formula & space group & system & method & remark & result \\
\hline
Ge$_{6}$SiC & Cm & (010) surface plane, 5.6 Å slab & HSE & - & N(E) within ~0.2 eV of E$_{F}$ 0.182 states/eV per atom \\
orthorhombic perovskite lanthanum yttriate & - & Ba substituting for Y, x_Ba = 25% & r²SCAN & - & net spin magnetisation per cell 1 Bohr magnetons; maximum local spin moment 0.503 Bohr magnetons \\
MnFe$_{4}$PdNi$_{4}$ & P4mm & Pt substituting for Fe (site 2 of 4), x_Pt = 25% & GGA-PBEsol & doubtful & net spin magnetisation per cell 14.47 Bohr magnetons \\
La$_{2}$Cu$_{2}$O$_{5}$ & Pbam & Be substituting for Cu, 1-in-8 replacement & HSE & - & N(E) within ~0.4 eV of E$_{F}$ 0.176 states/eV per atom \\
La$_{8}$PtPd$_{5}$ & I$\bar{4}$ & neutral Pd vacancy defect (site 1 of 2), vs. pure elements, 28 atoms/cell & r2SCAN+SOC & doubtful: it includes the strain energy of another functional's geometry & formation energy 1.8 eV \\
YScO3 & Pmn21 & - & r²SCAN & - & mean nearest-neighbour (NN) distance of yttrium for a coordination number of 7 2.338 angstrom \\
Sn$_{3}$Te & P4/mmm & I substituting for Te, 1-in-8 replacement & r²SCAN & - & substitution energy 0.3 eV \\
Ga2TeS & P-3m1 & sheet, 4 layers & rev-vdW-DF2 & - & cleaving energy 0.2 J m⁻² \\
MnPtCuAl & - & film, in (110) orientation,, around 11 Å in thickness & BEEF-vdW & - & WF 4.8 eV \\
Ti$_{6}$WO$_{12}$ & R$\bar{3}$ & (10$\bar{1}$1) surface plane, 11.3 Å slab & r²SCAN & - & calculated band gap E$_{g}$ 0.0 eV \\
Ti$_{3}$RhPt$_{2}$ & - & film, in (110) orientation,, film thickness ca. 8 Å, Miller indices {110} referred to the underlying tetragonal lattice & HSE & - & WF 4.3 eV \\
MgPbSSe & P$\bar{6}$m2 & P substituting for S (next to 6 Mg), 1-in-8 replacement & r²SCAN & - & cell parameter a 3.972 angstrom; cell length c 13.85 angstrom; average distance from the dopant site to its 6 nearest neighbors 2.751 angstrom; relative variation of the volume per atom 0.387 % \\